First-principles data

ReGaSi (P4/nmm, No. 129) by r2SCAN+SOC (remark: The undoped crystal's own electrons and holes change the coefficient by 10 μV/K or more up to 10¹⁸ per cm³ at 300 K, up to 10¹⁹ at 600 K and up to 10²⁰ at 900 K, and the second set's often at heavier doping and lower temperature too. Those values hang on the gap, and on giving electrons and holes the same relaxation time. HSE06 gives these bands a gap of 0.63 eV) -> σ_aa/τ at zero doping and T = 300 K 0.022 ×10¹⁸ per Ω m s, σ_aa/τ at zero doping and T = 600 K 0.81 ×10¹⁸ per Ω m s, σ_aa/τ at zero doping and T = 900 K 3.4 ×10¹⁸ per Ω m s, intrinsic σ/τ along c at 300 K 0.0085 ×10¹⁸ per Ω m s, intrinsic σ/τ along c at 600 K 0.39 ×10¹⁸ per Ω m s, intrinsic σ/τ along c at 900 K 1.9 ×10¹⁸ per Ω m s
PrAsS (Pnma) by HSE06 -> σ_aa/τ at zero doping and T = 300 K 0.063 ×10¹⁸ per Ω m s, σ_aa/τ at zero doping and T = 600 K 0.19 ×10¹⁸ per Ω m s, σ_aa/τ at zero doping and T = 900 K 0.38 ×10¹⁸ per Ω m s, intrinsic electrical conductivity in the b direction divided by the relaxation time at 300 K 4.4 ×10¹⁸ per Ω m s, intrinsic electrical conductivity in the b direction divided by the relaxation time at 600 K 14 ×10¹⁸ per Ω m s, intrinsic electrical conductivity in the b direction divided by the relaxation time at 900 K 25 ×10¹⁸ per Ω m s
HfS2 (R-3m, No. 166) by HSE06+SOC -> ratio of electrical conductivity to relaxation time at 900 K without doping 0.00026 ×10¹⁸ per Ω m s
SiTe2 (P21/c, No. 14) by r2SCAN+SOC (remark: The undoped crystal's own electrons and holes change the coefficient by 10 μV/K or more up to 10¹⁸ per cm³ at 900 K, and the second set's often at heavier doping and lower temperature too. Those values hang on the gap, and on giving electrons and holes the same relaxation time. r2SCAN usually makes a gap too narrow. HSE06 gives these bands a gap of 1.17 eV) -> intrinsic σ/τ along the most conductive axis at 600 K 0.0020 ×10¹⁸ per Ω m s, intrinsic σ/τ along the most conductive axis at 900 K 0.054 ×10¹⁸ per Ω m s, second-largest eigenvalue of the σ/τ tensor at zero doping and 600 K 0.0014 ×10¹⁸ per Ω m s, second-largest eigenvalue of the σ/τ tensor at zero doping and 900 K 0.036 ×10¹⁸ per Ω m s, σ_3/τ (undoped, 600 K) 0.0013 ×10¹⁸ per Ω m s, σ_3/τ (undoped, 900 K) 0.034 ×10¹⁸ per Ω m s